{"formula": "Ga3NP2", "sg": "I-4m2", "case": "(100) surface, 5.5 Å film", "xc": "r2SCAN", "⟨dNN⟩ [Å]": 2.134, "geometric slab thickness excluding atomic radii [Å]": 4.298, "minimum nearest-neighbour distance [Å]": 1.950}
{"formula": "Ir₂Ni", "case": "slab cut parallel to the (001) plane, ~12 Å thick ({110} of the parent cubic lattice), outermost Ir replaced by Cu", "xc": "PBEsol", "⟨dNN⟩ [Å]": 2.522, "thickness between the outermost atoms [Å]": 10.08, "substituent–host nearest-neighbor distance in the film [Å]": 2.455}
{"formula": "IrPdGe₂", "sg": "No. 31", "case": "(100) surface plane, 3.6 Å thin film", "xc": "r2SCAN", "⟨dNN⟩ [Å]": 2.447, "geometric slab thickness excluding atomic radii [Å]": 2.548, "minimum nearest-neighbour distance [Å]": 2.447}
{"formula": "Sr4Au2N", "sg": "I4/mmm", "case": "(100) surface, 7.6 Å film", "xc": "PBEsol", "⟨dNN⟩ [Å]": 2.685, "geometric slab thickness excluding atomic radii [Å]": 5.597, "minimum nearest-neighbour distance [Å]": 2.494}
{"formula": "MnFeCoNi", "sg": "No. 156", "case": "(112̄0) surface plane, 6.1 Å thin film", "xc": "PBEsol", "remark": "doubtful: the cells may differ in a second way, such as a distortion that only some of them made, so their differences needn't come from the stated change", "⟨dNN⟩ [Å]": 2.344, "geometric slab thickness excluding atomic radii [Å]": 5.754}
{"formula": "Cd2Zn3SSe4", "sg": "C2", "case": "(100) surface, 9.1 Å film", "xc": "HSE06", "⟨dNN⟩ [Å]": 2.409, "geometric slab thickness excluding atomic radii [Å]": 8.641, "minimum nearest-neighbour distance [Å]": 2.286}
{"formula": "W6Mo", "sg": "C2/m", "case": "(100) surface, 9.0 Å film", "xc": "r2SCAN", "⟨dNN⟩ [Å]": 2.603, "geometric slab thickness excluding atomic radii [Å]": 7.410, "minimum nearest-neighbour distance [Å]": 2.526}
{"formula": "PtPdNi₂", "sg": "No. 166", "case": "(112̄0) surface plane, 6.6 Å thin film", "xc": "r2SCAN", "⟨dNN⟩ [Å]": 2.466, "geometric slab thickness excluding atomic radii [Å]": 5.457, "minimum nearest-neighbour distance [Å]": 2.310}
{"formula": "NbCrN", "sg": "P4/nmm", "case": "(101) surface, 11.1 Å film", "xc": "r2SCAN", "⟨dNN⟩ [Å]": 2.047, "geometric slab thickness excluding atomic radii [Å]": 10.31, "minimum nearest-neighbour distance [Å]": 1.921}
{"formula": "Sc₅HfN₄", "case": "slab cut parallel to the (100) plane, ≈13-Å-thick layer with the outermost Sc substituted by Bi, indices in the ordered crystal's lattice basis", "xc": "PBEsol", "⟨dNN⟩ [Å]": 2.223, "thickness between the outermost atoms [Å]": 13.95, "substituent–host nearest-neighbor distance in the film [Å]": 2.139}
{"formula": "Ga4AlAs5", "sg": "Imm2", "case": "(100) surface, 6.0 Å film", "xc": "r2SCAN", "⟨dNN⟩ [Å]": 2.439, "geometric slab thickness excluding atomic radii [Å]": 4.477, "minimum nearest-neighbour distance [Å]": 2.424}
{"formula": "Sc2Pd2Ag", "sg": "P4/mbm", "case": "(100) surface, 14.7 Å film", "xc": "r2SCAN", "⟨dNN⟩ [Å]": 2.721, "geometric slab thickness excluding atomic radii [Å]": 13.23, "minimum nearest-neighbour distance [Å]": 2.633}
{"formula": "ZrRh₈Sb₂", "sg": "No. 71", "case": "(001) surface plane, 6.1 Å thin film", "xc": "r2SCAN", "⟨dNN⟩ [Å]": 2.655, "geometric slab thickness excluding atomic radii [Å]": 4.347, "minimum nearest-neighbour distance [Å]": 2.625}
{"formula": "Zr₂CrZn", "sg": "No. 123", "case": "(110) surface plane, 4.6 Å thin film", "xc": "r2SCAN", "⟨dNN⟩ [Å]": 2.718, "geometric slab thickness excluding atomic radii [Å]": 2.478, "minimum nearest-neighbour distance [Å]": 2.679}
{"formula": "Au₃Ag", "sg": "No. 187", "case": "(112̄0) surface plane, 8.6 Å thin film", "xc": "r2SCAN", "⟨dNN⟩ [Å]": 2.769, "geometric slab thickness excluding atomic radii [Å]": 7.167, "minimum nearest-neighbour distance [Å]": 2.720}
{"formula": "TlCdSb", "case": "slab cut parallel to the (010) plane, roughly 10 Å in thickness, outermost Tl sites occupied by Na", "xc": "PBEsol", "⟨dNN⟩ [Å]": 2.923, "thickness between the outermost atoms [Å]": 7.828, "substituent–host nearest-neighbor distance in the film [Å]": 3.184}
{"formula": "vacancy-ordered double perovskite cesium tellurium bromide", "case": "(111) surface plane, 18.8 Å thin film", "xc": "HSE06", "⟨dNN⟩ [Å]": 2.968, "geometric slab thickness excluding atomic radii [Å]": 16.07, "minimum nearest-neighbour distance [Å]": 2.690}
{"formula": "Sc₂Ti₂Ge₂N", "sg": "No. 139", "case": "(100) surface plane, 8.0 Å thin film", "xc": "r2SCAN", "⟨dNN⟩ [Å]": 2.287, "geometric slab thickness excluding atomic radii [Å]": 6.203, "minimum nearest-neighbour distance [Å]": 1.988}
{"formula": "ZrMnP", "sg": "No. 62", "case": "(010) surface plane, 7.2 Å thin film", "xc": "PBEsol", "⟨dNN⟩ [Å]": 2.426, "geometric slab thickness excluding atomic radii [Å]": 5.467, "minimum nearest-neighbour distance [Å]": 2.328}
{"formula": "Mn2FeAs", "sg": "F-43m", "case": "(110) surface, 10.0 Å film", "xc": "PBEsol", "remark": "doubtful", "⟨dNN⟩ [Å]": 2.385, "geometric slab thickness excluding atomic radii [Å]": 8.216, "minimum nearest-neighbour distance [Å]": 2.322}
{"formula": "Pt₄Ni₅", "sg": "No. 12", "case": "(110) surface plane, 6.7 Å thin film", "xc": "r2SCAN", "⟨dNN⟩ [Å]": 2.496, "geometric slab thickness excluding atomic radii [Å]": 5.589, "minimum nearest-neighbour distance [Å]": 2.434}
{"formula": "La₅PSe₄", "sg": "No. 139", "case": "(110) surface plane, 9.0 Å thin film", "xc": "r2SCAN", "⟨dNN⟩ [Å]": 2.957, "geometric slab thickness excluding atomic radii [Å]": 6.384, "minimum nearest-neighbour distance [Å]": 2.850}
{"formula": "Sc₃Ir₂Ni", "sg": "No. 123", "case": "(101) surface plane, 12.0 Å thin film", "xc": "r2SCAN", "⟨dNN⟩ [Å]": 2.654, "geometric slab thickness excluding atomic radii [Å]": 10.74, "minimum nearest-neighbour distance [Å]": 2.538}
{"formula": "Mg₄MnSTe₄", "sg": "No. 82", "case": "(100) surface plane, 14.7 Å thin film", "xc": "PBEsol", "⟨dNN⟩ [Å]": 2.593, "geometric slab thickness excluding atomic radii [Å]": 13.74, "minimum nearest-neighbour distance [Å]": 2.464}